{"compound": "manganese cobalt bismuth antimonide MnCoBi₂Sb₂", "space_group": "Pm", "method": "DFT (PBEsol)", "remark": "doubtful: it includes the strain energy of another functional's geometry", "formation energy referenced to the P2/m phases of MnCoSb₄ and MnCoBi₄ [meV per atom]": 4.154}